First-principles data

K2Ag2ZrSe4 [C2/m] by GGA-PBEsol → ΔH_f -0.94 eV per atom
MgCd2Te3 [Cmc21], constrained to the MgHg2Te3 lattice by HSE → average nearest-neighbor distance 2.811 angstrom, average distance from the Cd site to its 4 nearest neighbors 2.843 angstrom
Ta2Nb2Pt [Cm], +3.6% axial strain along [010] at fixed cross-section by HISS → calculated energy gap 0.00 eV
Na2AlGaTe4 [I-42m] by vdW-DF-C09 → lowest q = 0 optical phonon frequency ν_opt (minus sign if imaginary) 69.17 1/cm
Zn5SSe2Te2 [R3m] by r²SCAN → V/N 24.4 Å³ per atom
Rb2MnCl4 [I4/mmm] by GGA-PBEsol → ΔH_f -1.65 eV per atom
Mg2Cu2AsP [Imma] by GGA-PBEsol → density of states N(E) averaged over approximately E_F ± 0.4 eV 0.071 states/eV per atom, shear modulus (VRH average) 40.49 GPa, Young's modulus (Voigt–Reuss–Hill average) 105.8 GPa, highest Γ-point phonon frequency of the simulation cell 312.0 1/cm, excess enthalpy over a mechanical mixture of P4/nmm MgCuAs and P4/nmm MgCuP 5.367 meV atom⁻¹, ν_H 0.306
ScNiC2 [Amm2] by r²SCAN → calculated energy gap 0.00 eV
Zr2MoAu [Fm-3m], constrained to the Ti2MoAu lattice by BEEF-vdW (remark: without LO-TO splitting) → top zone-centre optical mode 237 1/cm
ordered Mg0.4Cd0.6Se [R3m] by B1WC → calculated direct band gap 1.975 eV
CoNiAl2 [Cm] by optB88-vdW → calculated energy gap 0.00 eV
CSi2 [P2/m] by GGA-PBEsol → V/N 12.8 Å³ per atom
Ca4Ru [Pm-3m] by vdW-DF3-opt2 (remark: without LO-TO splitting) → top zone-centre optical mode 207 1/cm
Ta4CoSi [I422] by r²SCAN → cell length a 6.155 angstrom, lattice parameter c 4.973 angstrom, ρ 14.29 g/cc, average nearest-neighbor distance 2.579 angstrom, shortest Co nearest-neighbour distance 2.487 angstrom, distance from cobalt to the furthest atom in its first coordination sphere 2.625 angstrom
MgYAu2 [Fm-3m] by TM → V/N 20.1 Å³ per atom
Zn2Ge2P3Sb [C2], constrained to the Zn2Ge2P3As lattice by HSE → calculated energy gap 1.47 eV